Within DFT-r2SCAN, La2RhZn2 in C2/m, monoclinic is found to have an ε2^inter(3 eV) of 12 and an ε2^inter(5 eV) of 6.1.